Calculated properties

| Crystal | Space group | Theory | Remark | Energy relative to the composition-weighted average of BaSnO3 and SrSnO3 in their Pm-3m forms [meV per atom] |
|---|---|---|---|---|
| barium strontium tin oxide BaSr2Sn3O9 | P-3m1, no. 164 | LDA | doubtful: the cell and its end members may not have kept one structure | 0.753 |